Calculated properties

compound, space group, case, functional, result, experiment
CSi, "P6₃/mmc, hexagonal", -, DFT (PBEsol), lattice parameter a 2.855 Å; c-axis lattice parameter 4.739 Å; crystallographic density D_x 3.981 g/cc; average nearest-neighbour interatomic distance 2.030 Å; separation of the closest pair of atoms 2.030 Å, "CSi (α (hexagonal), P63mc): density 3.217 g/cm³"
NbTe₄W, -, two-dimensional crystal, DFT (PBEsol), lattice parameter a 3.533 Å; cell length b 6.126 Å; average nearest-neighbour interatomic distance 2.729 Å; thickness between the outermost atoms 3.838 Å; average bond length from Te to its 3 closest atoms 2.753 Å, -